Simulation summary

rev-vdW-DF2 predicts that the reaction TaCp2(NH)* → TaCp(NH)* + (Cp)* on N-terminated ε-TaN(10-11) (remark: the barrier may be far too high, as the path may not begin at the reactant's lowest pose; an earlier saddle may be higher) has a transition-state Ta–C bond length for the bond being broken of 3.06 Å, an absolute value of the transition-state imaginary frequency, frozen slab of 26 cm^-1, a total net Bader charge of the adsorbed species in the TS geometry of -0.89 e and a ZPE correction to E_a,fwd of -0.06 eV.